Computed values

r²SCAN predicts that Au2AgNi9C3 (space group P-3m1) has a density of states N(E) averaged over approximately EF ± 0.4 eV of 0.810 states/eV per atom, a spin polarisation near the Fermi level of -14.26 % and a maximum atom-resolved spin moment of 0.296 μB.
LDA gives InAuSr (space group Pnma) a density of states N(E) averaged over approximately EF ± 0.4 eV of 0.499 states/eV per atom.
optB88-vdW predicts that the As_S defect (site 2 of 2) in Pt3S2Se2Te2 (space group P3m1) (substituted fraction x = 1/8) has a density of states N(E) averaged over approximately EF ± 0.4 eV of 0.292 states/eV per atom.
r²SCAN gives the Va_Te⁰ defect in Zr2N2Te (space group P-3m1) (supercell size: 30 atoms) a density of states N(E) averaged over approximately EF ± 0.4 eV of 0.188 states/eV per atom.
HSE06 predicts that the O_N defect (site 3 of 4) in ZrHf7N8 (space group P-1) (substituted fraction x = 1/16) has a density of states N(E) averaged over approximately EF ± 0.4 eV of 0.264 states/eV per atom.
HSE06 gives Cr6ZrGe6 (space group P6/mmm) a density of states N(E) averaged over approximately EF ± 0.4 eV of 0.465 states/eV per atom.
HSE12 predicts that MoWTa2Se8 (space group P1) (remark: doubtful: the cells may differ in a second way, such as a distortion that only some of them made, so their differences needn't come from the stated change) has a density of states N(E) averaged over approximately EF ± 0.4 eV of 0.291 states/eV per atom.
r2SCAN+SOC predicts that In substituting for Ge (9-fold site) in ScNi6Ge4 (space group P-6m2) (1 in 12) (remark: doubtful: the average over energy may be far from the value at the Fermi level itself, and can even change the other way) has a density of states N(E) averaged over approximately EF ± 0.4 eV of 0.489 states/eV per atom.
BEEF-vdW predicts that Heusler AlRh2Mn has a density of states N(E) averaged over approximately EF ± 0.4 eV of 0.588 states/eV per atom, a spin polarisation near the Fermi level of 74.63 % and a maximum atom-resolved spin moment of 3.401 μB.
LDA gives WMoSe6 (space group Amm2) a density of states N(E) averaged over approximately EF ± 0.4 eV of 0.539 states/eV per atom.
r2SCAN+SOC gives Zn substituting for Nb in A15 Nb3Ge (space group Pm-3n) (1 in 24) a density of states N(E) averaged over approximately EF ± 0.4 eV of 0.839 states/eV per atom.
r2SCAN+D3(BJ) predicts that the Te_Se defect in RhFeSe2 (space group P-4m2) (25% Te doping) has a density of states N(E) averaged over approximately EF ± 0.4 eV of 0.537 states/eV per atom.
rev-vdW-DF2 predicts that Ga2Ru3Mg3B (space group P-62m) has a density of states N(E) averaged over approximately EF ± 0.4 eV of 0.535 states/eV per atom.
r²SCAN gives a neutral Co vacancy (site 1 of 3) in NbWMoCo5 (space group Amm2) (32-atom cell) (remark: doubtful) a density of states N(E) averaged over approximately EF ± 0.4 eV of 0.877 states/eV per atom, a spin polarisation near the Fermi level of -11.49 %, a net spin magnetic moment per cell of 13.1 μB and a maximum atom-resolved spin moment of 1.591 μB.
HSE06 predicts that the Ba_Ti defect in SnTi3 (space group Pm-3m) (substituted fraction x = 1/24) has a density of states N(E) averaged over approximately EF ± 0.4 eV of 0.878 states/eV per atom.
r²SCAN predicts that Pt substituting for Ga in Ta2GaC MAX phase (space group P63/mmc) (1 in 8) has a density of states N(E) averaged over approximately EF ± 0.4 eV of 0.344 states/eV per atom.
HSE06 predicts that Pt3Zr2Si4 (space group P2_1/c) has a density of states N(E) averaged over approximately EF ± 0.4 eV of 0.270 states/eV per atom.
GGA-PBEsol predicts that HfPd5In4 (space group P4/mmm) has a density of states N(E) averaged over approximately EF ± 0.4 eV of 0.385 states/eV per atom.
HSE06 gives the Pt_Ag defect in SnAgAu2 (space group P4/mmm) (substituted fraction x = 1/8) a density of states N(E) averaged over approximately EF ± 0.4 eV of 0.260 states/eV per atom.
r²SCAN gives Cd substituting for Si in Zr2Si (space group I4/mcm) (12.5% Cd) a density of states N(E) averaged over approximately EF ± 0.4 eV of 0.645 states/eV per atom.
HSEsol gives the Mg_Fe⁰ defect in Fe3Mg2P (space group R-3m) (supercell size: 24 atoms) (remark: not the ground state; doubtful: the cells may be in different spin or electronic states, so their differences needn't come from the stated change) a density of states N(E) averaged over approximately EF ± 0.4 eV of 0.329 states/eV per atom, a spin polarisation near the Fermi level of -21.41 % and a net spin magnetic moment per cell of 27.09 μB.
rVV10 gives NbS2 (space group P-6m2) a density of states N(E) averaged over approximately EF ± 0.4 eV of 0.739 states/eV per atom.
HSE12s gives the Va_Cu⁰ defect (next to 1 Au, 1 Cu, 1 Pd and 5 Sn) in Sn5Cu3Au3Pd (space group Cm) (supercell size: 36 atoms) a density of states N(E) averaged over approximately EF ± 0.4 eV of 0.330 states/eV per atom.
HSE03 predicts that Bi2O2Te (space group I4/mmm) has a density of states N(E) averaged over approximately EF ± 0.4 eV of 0.032 states/eV per atom.
OFR2 predicts that NbCrCN (space group P4/mmm) has a density of states N(E) averaged over approximately EF ± 0.4 eV of 0.358 states/eV per atom and a maximum atom-resolved spin moment of 2.550 μB.
HSE06 predicts that the P_N defect in Ga2V3N (space group P4_132) (substituted fraction x = 1/4) has a density of states N(E) averaged over approximately EF ± 0.4 eV of 0.421 states/eV per atom.
LDA gives the Ag_Au⁰ defect (next to 6 Ag and 7 Au) in Ag6Au8Pt (space group R-3) (supercell size: 30 atoms) a density of states N(E) averaged over approximately EF ± 0.4 eV of 0.275 states/eV per atom.
HISS predicts that C38-type AlMnGe has a density of states N(E) averaged over approximately EF ± 0.4 eV of 0.277 states/eV per atom, a spin polarisation near the Fermi level of -41.80 % and a maximum atom-resolved spin moment of 3.570 μB. Experimentally, it has an ordered moment of 1.7 μB (Cu2Sb type, for Mn, M(I) site).
r2SCAN+rVV10 predicts that WTi2Ge2 (space group P4/mbm) has a density of states N(E) averaged over approximately EF ± 0.4 eV of 0.412 states/eV per atom.
r²SCAN gives Ag2Au3In5Ni2 (space group Imm2) a density of states N(E) averaged over approximately EF ± 0.4 eV of 0.372 states/eV per atom.
vdW-DF2 gives Pd6AuIn5 (space group Immm) a density of states N(E) averaged over approximately EF ± 0.4 eV of 0.373 states/eV per atom.
GGA-PBEsol predicts that SrMg5 (space group P6/mmm) has a density of states N(E) averaged over approximately EF ± 0.4 eV of 0.594 states/eV per atom.